Simulation summary

alpha-Al<sub>2</sub>O<sub>3</sub> (R-3c), substitutional Zr impurity at the Al site adjacent to a substitutional Y impurity at the Al site, in its lowest form at each charge
functional: HSE06
remark: the supercell may bias an open shell's anisotropy; not checked against measurements
change in formation energy at a hydrostatic volume change of -1.5% (charge -1, Fermi level at the valence band top): 708 meV
change in formation energy at a hydrostatic volume change of +1.5% (charge -1, Fermi level at the valence band top): -690 meV
change in formation energy at -2% biaxial strain in the (001) plane (charge -1, Fermi level at the valence band top): 1432 meV
change in formation energy at +2% biaxial strain in the (001) plane (charge -1, Fermi level at the valence band top): -1624 meV
change in formation energy at -1% strain under uniaxial stress along [100] in the most favourable orientation (charge -1, Fermi level at the valence band top): 226 meV
change in formation energy at +1% strain under uniaxial stress along [100] in the most favourable orientation (charge -1, Fermi level at the valence band top): -334 meV

baddeleyite-type HfO<sub>2</sub>, substitutional N impurity at the O site adjacent to a substitutional Ca impurity at the Hf site, charge 0, spin 1/2, on the O site with 3 Hf at a mean 2.08 Å, about C1 symmetry, nucleus: N with 1 O at 1.37 Å, 2 Hf at 2.28 to 2.40 Å and 1 Ca at 2.43 Å, part of the defect and with the most spin
functional: r2SCAN on HSE06 geometries
quadrupole coupling eQVzz/h of ¹⁴N: -6.52 MHz
net spin on the atom (in its Voronoi cell): 0.703 electrons

B<sub>4</sub>C (Cm), substitutional Se impurity at the C site, on the 2a site with 6 B neighbours at a mean 1.74 Å
functional: DD-RSH-CAM
remark: a further charge may be stable
highest stable charge: 2 e
lowest stable charge: -2 e

HfO<sub>2</sub> (polar orthorhombic, No. 29) doped with Ga and V on 9.38% and 9.38% of the cation sites respectively, stress-free, one quasi-random Hf26Ga3V3O64 cell
functional: PBEsol
remark: not checked against measurements
mean optical permittivity: 5.49

reaction CCC* → C2* + C* on Al/Cu-terminated η2-CuAl(001) (axes b < c < a)
functional: r2SCAN+rVV10//rev-vdW-DF2
remark: the same calculation in rev-vdW-DF2 missed its lab check
activation barrier from the adsorbed reactant: 1.12 eV

Ir (Fm-3m), cleavage through a sheet of interstitial O in the (111) plane, 3.91 O per nm² or 1 per 4 primitive cells of the plane, neutral cell, cut between atomic planes 2.22 Å apart
functional: RPBE on rescaled r2SCAN geometries
remark: not checked against measurements
change in the relaxed work of separation per O atom (its segregation energy from the crystal to the new surface, negative if it embrittles): -4.14 eV
relative change in the relaxed work of separation (from the pure crystal's): -61.2 %
relaxed work of separation (both faces together): 1.612 J/m²

a-InGaZnO (In:Ga:Zn = 1:3:2), O atom (neighbours Ga at 1.85 Å (which has 4 O), Ga at 1.89 Å (4 O), Ga at 1.98 Å (5 O), In at 2.49 Å (6 O); 2.43 Å from the defect) at an O vacancy (charge +2; the missing O was bonded to 1 In, 2 Ga and 1 Zn; nearest metals In at 2.0 Å, Ga at 2.3 Å, Zn at 2.4 Å, Ga at 2.4 Å and In at 2.7 Å)
functional: LAK with a full core hole on r2SCAN geometries
remark: such values missed their lab check; a learned potential made the glass; includes a lasting rearrangement of the glass
shift of the onset of the O K-edge absorption (relative to the same atom without the defect): 0.37 eV
shift of the centroid of the O K-edge absorption (relative to the same atom without the defect): -0.46 eV

rock salt AlN with In on 4.17% of the cation sites and La on 4.17% of the cation sites, stress-free, one quasi-random Al44In2La2N48 cell
functional: r2SCAN+rVV10
effective coordination number of Al: 5.7
mean bond length of Al: 2.035 Å
effective coordination number of La: 6.0
mean bond length of La: 2.332 Å
effective coordination number of In: 6.0
mean bond length of In: 2.205 Å